First-principles data

Compound; Symmetry; Case; Theory; Result
SnGe4SSe4; #12; +0.5% biaxial strain in the (001) plane; GGA-PBEsol; "longest distance from Sn to its first shell of neighbours 2.910 Å; strain normal to the (001) plane -0.311 %"
ordered Sn0.75Ge0.25O2; #12; +4.5% biaxial strain in the (010) plane; GGA-PBEsol; "longest distance from Sn to its first shell of neighbours 2.189 Å; strain normal to the (010) plane -2.553 %"
SnCd3Se2Te2; #12; +2% biaxial strain in the (001) plane; GGA-PBEsol; "longest distance from Sn to its first shell of neighbours 3.102 Å; strain normal to the (001) plane -1.525 %"
SnSi3CGe3; #6; +3% biaxial strain in the (001) plane; r²SCAN; "longest distance from Sn to its first shell of neighbours 2.263 Å; strain normal to the (001) plane -1.246 %"